| compound | symmetry | case | method | remark | result |
|---|---|---|---|---|---|
| a-SiO2 slab with 4.1 surface OH per nm² | - | tricarbonyl(1,3-cyclohexadiene)ruthenium adsorbed on a full inhibitor layer of trimethoxy(propyl)silane (bound by Si(nPr)(OMe)3 + H* → SiC5H13O2* + CH4O; 2.8 per nm²), less one molecule per cell,, 1.45 nm² surface unit cell, gas-phase pressure of 10 Pa | transition-state theory on rev-vdW-DF2//r²SCAN+rVV10 | not checked against measurements; one patch of a glass that a learned potential made; the slab has a lower form; with estimated vibrations | lg θ_eq for molecular adsorption at 250 °C, with no reactions considered -8.6 |
| B3 AlAs | - | substitutional Ir impurity at the Al site (Ir_Al) | r²SCAN with HSE06 band edges + a polaron self-interaction correction | such peaks were too low in GaN | luminescence band maximum for radiative capture of an electron by the defect with charge +1 1.00 eV |
| CaCu2Sn2 | C2/m, #12 | r2SCAN-optimized geometry with lattice parameters b < c < a | HSE06 + Boltzmann transport with a constant mean free path | the same calculation in r2SCAN missed its lab check | n_H(295 K) from the magnitude of the mean Hall coefficient 2.66 ×10²² cm⁻³; Hall mobility per nm of mean free path at 295 K 1.55 cm² V⁻¹ s⁻¹ |
| Ge(100)-(2×1) with H-Ge-Ge-H surface dimers (one H per dimer atom) | - | reaction SiH4 → SiH3* + H*, 1.28 nm² surface unit cell, gas-phase pressure of 10 Pa | transition-state theory on HSE06-D3(BJ)//r²SCAN+rVV10 | r2SCAN+rVV10 missed its lab check on sticking probabilities; with estimated vibrations | base-10 logarithm of the unimolecular rate constant from the adsorbed state in s⁻¹ at 250 °C -6.2 |
| adsorbed PH3 on Ni/Si-terminated NiSi(111) | - | - | r²SCAN+rVV10//rev-vdW-DF2 | the same calculation in rev-vdW-DF2 missed its lab check | E_ad (negative = bound) -0.96 eV |
| the aqueous oxidation of the Si-Ge bond of Si(SiH3)2(OH)-GeH3 (a cluster model of SiGe) by HO2⁻ | - | 3 further explicit waters, etchant at 1 mol/L, multistep oxidation | ωB97M-V/SMD//B3LYP-D4 | this method missed its lab check | free energy of the pre-reaction complex with respect to the isolated reactants at 25 °C 20.5 kJ mol⁻¹; ΔG of the adduct intermediate with respect to the separate reactants at 25 °C -5.8 kJ mol⁻¹; relative free energy ΔG of transition state 2 (H transfer accompanying Ge–O formation and rupture of Si–Ge and O–O) at 25 °C with the separated reactants taken as zero 16.8 kJ mol⁻¹; free energy of the product complex with respect to the isolated reactants at 25 °C -445.3 kJ mol⁻¹ |
| monoclinic (P21/c) Hf0.5Zr0.5O2 with Mg on 3.12% of the cation sites and compensating vacancies on 1.56% of the O sites | - | clamped to the polar phase's (111) plane at -2% biaxial strain, in its own lowest orientation, one quasi-random Zr16Hf15MgO63 cell | r²SCAN+rVV10 | the monoclinic phase is strongly distorted | V/N_cation 34.35 Å3; in-plane film stress, averaged over the two in-plane directions (tensile > 0) -2.1 GPa |
| B1 MgO | - | substitutional S impurity at the O site (S_O), total magnetic moment 0 μB for q = +4 and 1 μB for q = +3 | HISS | a lower electronic state was found; one charge is never the lowest (negative U); an unsure charge correction; one vibration describes it poorly; such barriers missed their lab check, and real ones can be far lower | activation barrier for capture of an electron at charge +4, Marcus model 0.38 eV; classical barrier to hole trapping by the defect in charge state +3, from configuration-coordinate curves 0.48 eV; hole capture barrier from Marcus theory (initial charge state +3) 0.17 eV |
| Ta | Im-3m, #229 | [1-11] step on the (110) surface, one atomic layer in height, derived from (4 3 -1) without reconstruction, steps separated by terraces of width 9.4 Å | r²SCAN+rVV10 on rescaled PBEsol geometries | run without spin, though a magnetic state lies lower; such dipoles came out smaller than the few measured ones | step dipole moment per repeat unit (positive when it reduces the work function) 0.402 D |
| N dangling bond (backed by two Si) near the interface of Si2N2O on Si(001) | - | 0.9 Å into the amorphous Si2N2O from interface 1, total charge 0, reaction: N• + H2 → N-H + H | DFT-r2SCAN | one path at one site in one model; the released atom ends up bonded, not free; an end point may not be fully relaxed; more than one step, with one saddle converged; the path dips below its start; not checked against measurements | forward energy barrier 1.05 eV |
| otherwise hydrogen-terminated 4H-SiC(0001) surface with steps one bilayer high | - | reaction CH3* → CH3(g) (desorption of a radical) at a surface C atom at a step's edge, H bonded to a neighbouring C, A = 2.62 nm² per cell | rev-vdW-DF2//r²SCAN+rVV10 | not checked against measurements | calculated desorption energy 3.46 eV |
| polar orthorhombic (Pca21) ZrO2 with Ti on 3.12% of the cation sites | - | stress-free, one quasi-random Zr31TiO64 cell | DFT (LDA) | not checked against measurements | a-axis lattice parameter 5.207 angstrom; cell parameter b 5.006 angstrom; c 5.023 angstrom |
| gaseous NiCl(NH2) | - | name: amidochloronickel | ωB97M-V//ωB97X-D3(BJ) | the singlet is spin-contaminated, so the true gap is probably about twice this | singlet energy relative to the triplet (without ZPE) 0.51 eV |
| a free-standing (001) film of 4 cation layers cut from polar orthorhombic (Pca21) HfO2 | - | polar axis c, with 2 × (O replaced by 2 F) on each face per 26 Å² cell, faces named by its polarization as cut | r²SCAN+rVV10 | not checked against measurements; the film left that phase as it relaxed, and what it became depends on the search | average M–F_2c bond length on the positive polar face 2.10 angstrom; average Bader charge of 2-fold coordinated F on the positive polar surface -0.74 e; average M–O_3c bond length on the positive polar face 2.06 angstrom; average Bader charge of 3-fold coordinated O on the positive polar surface -1.28 e |
| amorphous phase of In-Ga-Zn-O with 5:1:6 cation stoichiometry | - | H atom (neighbours Zn at 1.71 Å (which has 4 O); nearest O at 2.17 and 2.43 Å) with the most spin in its sphere at an O vacancy holding two H (charge +1; as two H on metals; the missing O was bonded to 2 In and 1 Ga; nearest metals Ga at 1.7 Å, In at 2.1 Å, Zn at 3.1 Å, In at 3.3 Å and Zn at 3.3 Å) | LAK on r²SCAN geometries | a learned potential made the glass; the structure isn't a minimum in HSE06; this form is never the stable one in HSE06 | local s spin magnetization inside the PAW sphere 0.229 electrons |
| gaseous HfBr(NMe2) | - | name: bromo(dimethylamido)hafnium | binary-encounter-Bethe (BEB) theory on Hartree-Fock orbitals with an ωB97M-V threshold | not checked against measurements; Hartree-Fock's electronic state may differ from DFT's; the spin-orbit correction may lower a closed shell slightly too much | electron-impact total ionization cross section (TICS) at 8 eV 0.508 Å²; electron-impact total ionization cross section (TICS) at 10 eV 1.40 Å²; electron-impact total ionization cross section (TICS) at 12 eV 2.53 Å²; electron-impact total ionization cross section (TICS) at 15 eV 4.80 Å²; electron-impact total ionization cross section (TICS) at 20 eV 8.46 Å²; electron-impact total ionization cross section (TICS) at 30 eV 13.1 Å² |
| amorphous TiO2 with 4.1 OH per nm² | - | reaction O-H* + Ru(tmm)(CO)3 → O-Ru(CO)3(tmm·H)* (Ru(tmm)(CO)3 = tricarbonyl(trimethylenemethane)ruthenium) at a full inhibitor layer of bis(dimethylamino)dimethylsilane (bound by SiMe2(NMe2)2 + H* → SiC4H12N* + C2H7N; 2.0 per nm²), less one molecule per cell,, 1.46 nm² cell | r²SCAN+rVV10 | not checked against measurements; one patch of a glass that a learned potential made | transition-state energy relative to the separated reactants 0.42 eV; energy barrier with respect to the adsorbed state 1.21 eV; change in transition-state energy due to the inhibitor (inhibited − uninhibited, most favorable site on each) 0.14 eV; energy of the adsorbed products relative to the separated reactants -0.76 eV |
| gas-phase reaction Hf(MeCp)2(CH3)2 + HOSiH2OSiH2OH → Hf(OSiH2OSiH2OH)(MeCp)(CH3)2 + MeCpH | - | second reactant: a molecular model of a pair of neighbouring silanols; surface modeled: silica; MeCpH: 1-methylcyclopentadiene | r²SCAN-D4//ωB97X-D3(BJ) | not checked against measurements; a proton relay through the neighboring OH wasn't searched, and can be far lower; another of the model's groups binds in the highest saddle, which may lie too low; part of the path wasn't followed, so the barrier may be higher | singlet TS enthalpy relative to isolated reactants (T = 298 K) 27.6 kJ mol⁻¹ |
| reaction Co(iPr-amd)* → Co* + iPr-amd* on Al/Co-terminated CoAl(110) | - | iPr-amd: N,N'-diisopropylacetamidinate | harmonic transition-state theory on RPBE//rev-vdW-DF2 | the program warned about an electronic state | log₁₀ of the forward rate constant k_f (s⁻¹) at 200 °C 8.0; log₁₀ of the forward rate constant k_f (s⁻¹) at 300 °C 8.8; log₁₀ of the forward rate constant k_f (s⁻¹) at 400 °C 9.4 |
| β-Si3N4(0001) functionalized with NH2 at 6.0/nm² and NH at 6.0/nm² | - | band of the rock of CH3 bonded to N (the 3rd highest in wavenumber of 3 such; 4 modes per cell) at the reacting site after the step N-H* + SiMe2(NMe2)2 → N-SiMe(NMe2)2* + CH4, slab model with a cell area of 1.5 nm² | rev-vdW-DF2 | such values missed their lab check in r2SCAN+rVV10; the product may have lower forms | intensity-weighted harmonic frequency ΣI_iω_i/ΣI_i 1062 1/cm |
| interstitial molecular H2 in amorphous In-Ga-Zn-O with In:Ga:Zn of 3:2:1 | - | electron chemical potential at the CBM, H2 gas reservoir | HISS | a learned potential made the glass; not checked against measurements | standard deviation in the energy of formation of non-dissociated H2 across sites adjoining voids (net charge 0) 0.12 eV |
| gaseous CuF2⁺ | - | triplet, cation of: copper difluoride | r²SCAN-D4//ωB97X-D3(BJ) | the singlet is spin-contaminated, so the true gap is probably about twice this; a ground state's spin is unsure; an electronic state is unsure | singlet energy relative to the triplet (without ZPE) 0.44 eV |
| perovskite LaLuO3 | - | (001) film at +1% biaxial strain, space group P21/m | r²SCAN+rVV10 | not checked against measurements; 4f levels left out | O-projected weight of the valence band edge 0.88; Lu-projected weight of the valence band edge 0.07; La-projected weight of the valence band edge 0.05; La contribution to the conduction band minimum 0.72; Lu contribution to the conduction band minimum 0.26 |
| InGaZnO4 in the amorphous phase | - | In atom (bonded to 5 O; 3.16 Å from the defect) at an O vacancy (charge +2; the missing O was bonded to 3 In; nearest metals In at 2.1 Å, In at 2.2 Å, In at 2.2 Å, Zn at 3.0 Å and In at 3.2 Å) | HSE06 on r²SCAN geometries | such values missed their lab check, which had only other elements; a learned potential made the glass | C_Q (e²qQ/h) of ¹¹⁵In 202 MHz |
| the gas-phase reaction NbH(OEt)4 → Nb(OEt)3 + EtOH | - | - | transition-state theory on ωB97M(2)//PBE0-D3(BJ) | not checked against measurements; the saddle lies below the separated products | log10 of the high-pressure-limit rate constant in s⁻¹ at 200 °C -8.7; log10 of the high-pressure-limit rate constant in s⁻¹ at 300 °C -4.8; log10 of the high-pressure-limit rate constant in s⁻¹ at 400 °C -2.0 |
| gas-phase dissociative electron attachment e⁻ + Ti(vinyl)(OMe)3 → Ti(vinyl)(OMe)2⁻ + OCH3 | - | - | B2GP-PLYP-D3(BJ)//ωB97X-D3(BJ) | not checked against measurements; a ground state's spin is unsure | 0 K thermochemical threshold energy 4.19 eV |
| intermediate of the gas-phase ligand exchange Ir(C2H4)2Cp + AlCl3 → Ir(C2H4)2Cl + AlCpCl2 | - | singlet, both breaking and forming bonds present | PW6B95-D3(BJ)//ωB97X-D3(BJ) | not checked against measurements | H − H(separated reactants) at 298 K -9.6 kJ mol⁻¹ |
| transformation of HF plus SiF2(OH)2 into H2O plus SiF3(OH) under aqueous conditions | - | in pure water, 1 M undissociated molecules, continuum solvation only | DLPNO-CCSD(T)/CBS//B3LYP-D4 plus ωB97M-V/SMD solvation | checked against only a few measurements; the continuum hydrates HF too weakly | change in Gibbs energy on reaction at 25 °C -22.4 kJ mol⁻¹ |
| Al(N(CH3)2) adsorbed on Al/Ni-terminated NiAl(110) precovered with 6.4 O per nm² | - | periodic surface cell of 0.94 square nanometres | rev-vdW-DF2 | this method missed its lab check on clean surfaces; the search may have missed a lower arrangement of the layer | ΔE_f [Al(s), CH4(g), NH3(g), H2(g) reference] -0.08 eV; adsorption energy difference from the bare surface (positive if weaker) -0.73 eV |
| Ir(acac)(CO)2 adsorbed on Ir(111) precovered with 7.4 O per nm² | - | 1.61 nm² cell, acac: acetylacetonate | rev-vdW-DF2 | this method missed its lab check on clean surfaces | E_ad (negative = bound) -1.46 eV; adsorption energy difference from the bare surface (positive if weaker) 1.53 eV |
| gas-phase dissociative ionization e⁻ + AlCl3(thf) → AlCl3⁺ + THF + 2 e⁻ | - | thf: tetrahydrofuran | ωB97M-V//ωB97X-D3(BJ) | not checked against measurements | 0 K thermochemical threshold energy 12.99 eV |
| clean (110) facet of W | - | inhibitor layer of ethanethiol (bound by EtSH → C2H5S* + ½ H2), 1.48 nm² periodic slab model | r²SCAN+rVV10 | this method missed its lab check on layers' densities and losses | reaction energy per additional molecule on increasing the coverage from 4.7 to 5.4 nm⁻² -1.92 eV |